Task: estimate the DFT-PBEsol result for tetragonal GaMgPd4Y6 (space group #139).
Answer: bulk modulus 75 GPa

Task: estimate the DFT-r2SCAN result for tetragonal Ni4Pd4Pt (space group #139).
Answer: bulk modulus 194 GPa

Task: estimate the EAM (force field) result for rhombohedral Mo4Ta3 (space group #166).
Answer: bulk modulus 228 GPa

Q: What does DFT-PBEsol give for Fr3Cu2AgSb2 (space group C2/m)?
A: The bulk modulus is 18 GPa.